Calculations on Zr2S2SeTe (P3m1) with rev-vdW-DF2 yield an elastic stiffness c33 of 40.63 GPa, an elastic stiffness c44 of 11.33 GPa and a Hill-averaged Poisson ratio of 0.239.
With DFT-PBEsol, we obtain for rhombohedral O2RbY (R-3m, #166) an elastic stiffness c33 of 155.1 GPa, an elastic stiffness c44 of 33.95 GPa, a Hill-averaged Poisson ratio of 0.254, a polycrystalline longitudinal elastic wave velocity vl of 5.520 km/s, a transverse sound velocity vt of the polycrystalline aggregate of 3.171 km/s and an elastic-constant Debye temperature TD of 410.0 K.
Calculations on tetragonal GeS4Si (I-4, #82) with DFT-PBEsol yield an elastic stiffness c33 of 44.23 GPa, an elastic stiffness c44 of 28.79 GPa, a Hill-averaged Poisson ratio of 0.218, a polycrystalline longitudinal elastic wave velocity vl of 4.059 km/s, a transverse sound velocity vt of the polycrystalline aggregate of 2.437 km/s and an elastic-constant Debye temperature TD of 284.2 K.
With DFT-PBEsol, we obtain for tetragonal Al5Cu4Ru (P4/m, #83) an elastic stiffness c33 of 214.1 GPa, an elastic stiffness c44 of 108.7 GPa, a Hill-averaged Poisson ratio of 0.284, a polycrystalline longitudinal elastic wave velocity vl of 6.299 km/s, a transverse sound velocity vt of the polycrystalline aggregate of 3.459 km/s and an elastic-constant Debye temperature TD of 489.3 K.
Calculations on Ca2GeI6 (R-3m) with HSE06+D3(BJ) yield an elastic stiffness c33 of 26.25 GPa, an elastic stiffness c44 of 7.93 GPa and a Hill-averaged Poisson ratio of 0.262.
Calculations on hexagonal BaPt3Si2 (P6/mmm, #191) with DFT-PBEsol yield an elastic stiffness c33 of 253.9 GPa, an elastic stiffness c44 of 68.31 GPa, a polarization-averaged intraband plasma energy of 5.595 eV, an ωp (basal plane) of 4.348 eV, an ωp ∥ c of 7.489 eV and an orientation-averaged ρλ product of 11.47 10⁻¹⁶ Ω m².
Calculations on trigonal HfS3Se5Ti3 (P3m1, #156) with HSE06+D3(BJ) yield an elastic stiffness c33 of 63.93 GPa, an elastic stiffness c44 of 22.14 GPa and a Hill-averaged Poisson ratio of 0.195.
Calculations on tetragonal MgPd6Ta (P4/mmm, #123) with DFT-PBEsol yield an elastic stiffness c33 of 245.6 GPa, an elastic stiffness c44 of 109.4 GPa, a Hill-averaged Poisson ratio of 0.304, a polycrystalline longitudinal elastic wave velocity vl of 5.004 km/s, a transverse sound velocity vt of the polycrystalline aggregate of 2.657 km/s and an elastic-constant Debye temperature TD of 359.1 K.
Calculations on ScCuTe2 (P-421m) with DFT-PBEsol yield an elastic stiffness c33 of 79.66 GPa, an elastic stiffness c44 of 37.94 GPa, a Hill-averaged Poisson ratio of 0.274, a polycrystalline longitudinal elastic wave velocity vl of 3.893 km/s, a transverse sound velocity vt of the polycrystalline aggregate of 2.173 km/s and an elastic-constant Debye temperature TD of 250.2 K.
With DFT-PBEsol, we obtain for tetragonal Cr5W3 (P4/mmm, #123) an elastic stiffness c33 of 514.0 GPa, an elastic stiffness c44 of 104.1 GPa, a Hill-averaged Poisson ratio of 0.315, a polycrystalline longitudinal elastic wave velocity vl of 5.947 km/s, a transverse sound velocity vt of the polycrystalline aggregate of 3.094 km/s and an elastic-constant Debye temperature TD of 439.2 K.
Calculations on V6WPt (I4/mmm) with DFT-PBEsol yield an elastic stiffness c33 of 386.5 GPa, an elastic stiffness c44 of 87.42 GPa, a Hill-averaged Poisson ratio of 0.318, a polycrystalline longitudinal elastic wave velocity vl of 5.870 km/s, a transverse sound velocity vt of the polycrystalline aggregate of 3.031 km/s and an elastic-constant Debye temperature TD of 425.5 K.
With DFT-PBEsol, we obtain for AuCu4 (I4/m) an elastic stiffness c33 of 197.9 GPa, an elastic stiffness c44 of 73.36 GPa, a Hill-averaged Poisson ratio of 0.377, a polycrystalline longitudinal elastic wave velocity vl of 4.388 km/s, a transverse sound velocity vt of the polycrystalline aggregate of 1.948 km/s and an elastic-constant Debye temperature TD of 281.7 K.